[PBEsol (partly with r²SCAN force constants) + T-matrix and Boltzmann transport] wurtzite GaN, Ca dopant on a Ga site, charge state -1, free-carrier scattering neglected, directionally averaged (remark: the same calculation in r2SCAN missed its lab check on dopants that give free carriers; the defect's scattering is probably a little low): lattice thermal conductivity at 300 K (1e17 defects/cm³) = 224 W/(m K), lattice thermal conductivity at 300 K (1e18 defects/cm³) = 222 W/(m K), lattice thermal conductivity at 300 K (1e19 defects/cm³) = 204 W/(m K), lattice thermal conductivity at 300 K (1e20 defects/cm³) = 129 W/(m K), lattice thermal conductivity at 300 K (1e21 defects/cm³) = 45.0 W/(m K)
[scalar-relativistic r²SCAN] an isolated pair of neutral Mg and Ag atoms, lowest electronic state found, spin-unrestricted: expectation value of S² (1.1 Å apart) = 1.04, expectation value of S² (1.2 Å apart) = 0.77, expectation value of S² (1.3 Å apart) = 0.77, expectation value of S² (1.4 Å apart) = 0.77, expectation value of S² (1.5 Å apart) = 0.77, expectation value of S² (1.6 Å apart) = 0.77
[PBEsol ΔSCF on r²SCAN+rVV10 geometries] (111) surface of iridium with 25% of its fcc hollows occupied by oxygen in a 2×2 superstructure, O atom (bonded to C, and to Ir of the surface) of intact adsorbed acetone, θ = 0.98 nm⁻²: core-level O 1s binding energy (from the Fermi level, calibrated to one measured line) = 532.01 eV
[transition-state theory on optB88-vdW//r²SCAN+rVV10] non-crystalline HfO2 with 6.7 surface OH groups per square nanometer, (cyclopentadienyl)tris(dimethylamido)hafnium adsorbed on a full inhibitor layer of 2,2,6,6-tetramethyl-3,5-heptanedione (enol) (bound by Hthd + OH* → C11H19O2* + H2O; 1.7 per nm²), A = 1.19 nm², P = 10 Pa (remark: not checked against measurements; one patch of a glass that a learned potential made; with estimated vibrations): log10 of the equilibrium fractional coverage by the intact molecule, ignoring reactions (250 °C) = -6.4